DFT results

Crystal	Space group	Case	Functional	Remark	Result
amorphous SiO$_{2}$ surface carrying 4.1 × 10¹⁴ OH/cm²	-	band of the symmetric C-H stretch of CH3 bonded to N (2 modes per cell) at the reacting site after the step O-H* + O-Hf(NEtMe)3* → (O)2Hf(NEtMe)2* + HNEtMe (earlier: Hf(NEtMe)4 binds at O-H and loses NEtMe as HNEtMe), in-plane cell area of 1.5 nm²	rev-vdW-DF2	such values missed their lab check in r2SCAN+rVV10; one small patch, and a learned potential made the glass; the product may have lower forms	intensity-weighted band centre (harmonic) 2884 1/cm
bare Si(100), with buckled dimers (p(2×2))	-	surface Si atom (bonded to 3 Si, and to N of the adsorbate; 0.3 Å below the adsorbate-free surface's top heavy atom) beside intact adsorbed trisilylamine, coverage 0.85 per nm²	r²SCAN on r²SCAN+rVV10 geometries	at best metastable, as a reacted form is lower	Q$_{Bader}$ of Si (ground state) 0.33 e; atoms-in-molecules (AIM) charge on Si with the core vacancy present and its charge counted -0.54 e
gas-phase abstraction pathway from MoO$_{2}$I$_{2}$ + H to MoO$_{2}$I + HI	-	-	transition-state theory with Eckart tunneling on ωB97M-V//ωB97X-D3(BJ)	not checked against measurements; in ωB97M-V at 300 °C it's limited by collisions, so only an upper bound; part of the path wasn't followed, so the barrier may be higher; a far lower saddle may exist; overstated, as the saddle lies below the reactants	log10 of the per-collision reaction probability at 100 °C in the high-pressure limit 0.0; log10 of the per-collision reaction probability at 200 °C in the high-pressure limit 0.0; log10 of the per-collision reaction probability at 300 °C in the high-pressure limit 0.0; log10 of the per-collision reaction probability at 400 °C in the high-pressure limit 0.0
clean Ru(0001)	-	tetraisopropoxohafnium adsorbed on a full inhibitor layer of aniline (bound by aniline → C6H6N* + ½ H2; 1.9 per nm²), less one molecule per cell,, A = 1.57 nm² per cell	rev-vdW-DF2//r²SCAN+rVV10	not checked against measurements	E$_{ads}$ of the molecule (negative = bound) -2.09 eV
rutile TiO2	-	(100) film clamped to the lattice of SnO2, space group Pnn2, the ideal rutile cell's axes, single domain at 0 K and fixed strain	DFT (PBEsol)	the same calculation in r2SCAN+rVV10 missed its lab check; the cell is polar, so this may be a frozen ferroelectric's response; undoped rutile TiO2 comes out much too soft	average static dielectric constant 44.3; static k value in the film thickness direction 44.3; static relative permittivity along the a axis 44.3; ε$_{b}$(0) 63.3; static ε$_{r}$ along c 25.3
MoSi$_{2}$	No. 139	lithium dopant on a silicon site	PBEsol on r²SCAN geometries	not checked against measurements; may not be converged with the cell's size	Li impurity formation energy, referenced to bulk Li and bulk Si 1.15 eV
the reaction Ta(NH3)F5* → TaF5* + NH3* on N-terminated ε-TaN(10-11)	-	-	harmonic transition-state theory on rev-vdW-DF2	this method missed its lab check on barriers; the barrier may be far too high, as the path may not begin at the reactant's lowest pose	log10 of the forward rate constant in s⁻¹ at 200 °C 0.3; log10 of the forward rate constant in s⁻¹ at 300 °C 2.8; log10 of the forward rate constant in s⁻¹ at 400 °C 4.5; lg(k$_{rev}$/s⁻¹) at 300 °C, site-normalised, unit coverages -2.3
amorphous Al$_{2}$O$_{3}$ (7.2 F nm⁻²)	-	reaction Al(acac)* + 2 F* → Al vacancy + AlF2(acac)(g) at a top Al atom (originally bonded to 2 O and 2 F), surface area of 1.11 nm² per cell	rev-vdW-DF2//r²SCAN+rVV10	not checked against measurements; one patch of a glass that a learned potential made; the surface is metastable, as it has a lower form	etch product desorption energy 2.32 eV
Zr-doped wurtzite Al$_{0.75}$Sc$_{0.25}$N with Zr on 6.25% of cation sites and charge-compensating vacancies on 2.08% of cation sites	-	zero pressure, one Al$_{32}$Sc$_{12}$Zr$_{3}$N$_{48}$ SQS	r²SCAN+rVV10	-	ε$_{⊥}$^S (static, E ⊥ c) 9.64; static dielectric constant parallel to c at constant strain, ε$_{∥}$^S 15.10
gaseous ZnEt(OtBu)	-	name: (tert-butoxo)(ethyl)zinc	B2GP-PLYP-D3(BJ)//ωB97X-D3(BJ)	not checked against measurements; the ion is at best metastable	adiabatic electron affinity E$_{ea}$ -0.17 eV; vertical detachment energy (VDE) of the anion 0.74 eV
reaction Al(CH3CH(CH3)O)(C2H5)* → Al(CH3CH(CH3)O)* + C2H5* on Al-terminated γ-TiAl(110)	-	-	optB88-vdW//rev-vdW-DF2	the same calculation in rev-vdW-DF2 missed its lab check	E$_{a}$ from the adsorbed reactant 0.89 eV
bare amorphous InGaZnO$_{4}$ substrate	-	surface Zn atom (bonded to 3 O, and to S of the adsorbate; 1.5 Å below the adsorbate-free surface's top heavy atom; one of 2 alike) beside reacted EtSH (split into C2H5S (on Zn) and H (on O)), adsorbate coverage of 0.86 per nm²	r²SCAN on r²SCAN+rVV10 geometries	one small patch, and a learned potential made the glass; other products may be lower	Q$_{Bader}$ of Zn (ground state) 1.20 e; atoms-in-molecules (AIM) charge on Zn with the core vacancy present and its charge counted 1.75 e; full span of initial-state Zn 2p3/2 XPS shifts within the set of like atoms (highest − lowest) 0.07 eV